r2SCAN+rVV10 run on antipolar Pbca phase of ZrO2 with 6.25% Si substitution on the cation sublattice, clamped to the polar phase's (001) plane at 0% biaxial strain, in its own lowest orientation, one quasi-random Zr30Si2O64 cell (remark: not checked against measurements) finished: total energy referenced to the monoclinic film = 36.8 meV per formula unit
hybrid DFT (HSE06) run on 4H-SiC in P63mc, interstitial F, in its lowest form at each charge (remark: not checked against measurements) finished: relaxation volume ΔV_rel of the +1 charge state, Fermi energy at the valence band edge = 10.0 Å3, relaxation volume (charge state +1, electron reservoir at the CBM) = 10.4 Å3, slope of defect formation energy vs. (001) biaxial tensile strain, charge state +1, Fermi level at VBM = -88 meV/%, strain derivative of the defect formation energy for uniaxial stress along [100] (tensile strain positive), charge state +1, EF at the VBM, minimum over defect orientations = -37 meV/%, strain coefficient of the formation energy (tension positive) for uniaxial loading along [100] with free lateral relaxation, most positive over orientations, charge +1, Fermi level at EV = -32 meV/%
rev-vdW-DF2 run on R-stacked bilayer WSe2 sliding from the AbA BcB to the AbA CaC configuration, at -4% biaxial strain, sites lettered from the bottom, anions in capitals (remark: the same calculation in r2SCAN+rVV10 missed its lab check; sensitive to the choice of valence shells) finished: shear domain wall thickness in the FK model = 4.87 nm
transition-state theory on rev-vdW-DF2//r2SCAN+rVV10 run on pristine W(110), reaction C2H3O2* + H2 → AcOH + H* at a full inhibitor layer of acetic acid (bound by AcOH → C2H3O2* + ½ H2; 7.4 per nm²), 1.48 nm² cell, gas at 10 Pa (remark: r2SCAN+rVV10 missed its lab check on layers' densities and losses) finished: Arrhenius activation energy at 250 °C, relative to the adsorbed state = 1.73 eV, log10 of the first-order rate constant for reaction of the adsorbed species, in s⁻¹, at 250 °C = -6.4, log10 of the reverse rate constant in s⁻¹ at 250 °C = 6.9, log10 of the reaction probability per surface collision at 250 °C = -18.9
r2SCAN with semicore states run on amorphous InGaZnO4 generated with a cooling rate of 3 K/ps, Zn atom (bonded to 4 O at 1.92 to 2.09 Å), defect-free, quenched sample 4 (remark: such values missed their lab check; a learned potential made the glass) finished: C_Q (e²qQ/h) of ⁶⁷Zn = -26.0 MHz
DFT (r2SCAN) run on an O vacancy near the interface of amorphous HfO2 on amorphous SiO2, 5.5 Å into the amorphous HfO2 from interface 1, at a site bonded to 3 Hf (remark: one site in one model; a lower structure may be missing; the same calculation in HSE06 missed its lab check) finished: effective correlation energy U for defect charge q = +1 = 0.69 eV
rev-vdW-DF2 run on NO adlayer on the Al-terminated γ-TiAl(110) surface, 1.37 nm² cell (remark: at best metastable in rev-vdW-DF2; a structure isn't fully relaxed) finished: surface work function at 11.0 adsorbates/nm² = 5.71 eV
DD-PBE0 run on Cl on O's site in amorphous In-Ga-Zn oxide (In:Ga:Zn = 5:1:3), at an O site originally bonded to Zn at 1.99 Å, In at 2.08 Å, Zn at 2.12 Å, In at 2.19 Å, Fermi level at the conduction band minimum, against ½Cl2 and ½O2 (remark: a learned potential made the glass; not checked against measurements; one site in one model; may include the glass's own relaxation) finished: E_f (q = +1) = 1.50 eV
r2SCAN ΔSCF on r2SCAN+rVV10 geometries run on pristine β-Ga2O3(010), surface O atom (bonded to H and 2 Ga; 0.1 Å below the adsorbate-free surface's top heavy atom) beside reacted EtSH (split into C2H5S (on Ga) and H (on O)), coverage 0.73 per nm² (remark: its lab check passed, but had no case like this; the surface is metastable, as it has a lower form; other products may be lower) finished: O 1s binding energy (referenced to the vacuum level of the adsorbate-free surface, calibrated to one measured line) = 538.47 eV, ΔEB(O 1s) relative to the substrate line = 2.13 eV, initial-state term of ΔEB(O 1s) relative to the substrate line = 1.31 eV, O 1s final-state shift vs. the substrate line = 0.82 eV
PBE0-D3(BJ)/SMD//B3LYP-D4 with 12 explicit outer waters run on aqueous-phase conversion of [MoO2(HPO4)(OH)(H2O)2]⁻ to [MoO2(H2PO4)2(OH)(H2O)]⁻ by H3PO4 with release of H2O, ligand, in any protonation state: phosphate (remark: not checked against measurements, and ωB97M-V/SMD's mean absolute error on binding constants is 1.8 log units) finished: logarithmic equilibrium constant log K at 25 °C = -2.1
optB88-vdW//rev-vdW-DF2 run on SiCl3OH(ads) → SiCl3(ads) + OH(ads) on Si-terminated t-MoSi2(112) (remark: not checked against measurements) finished: reaction energy with each species adsorbed separately = -1.03 eV
ωB97M-V//ωB97X-D3(BJ) run on gaseous AlMe2(NiPr2), name: (diisopropylamido)dimethylaluminium (remark: not checked against measurements) finished: adiabatic IE = 7.23 eV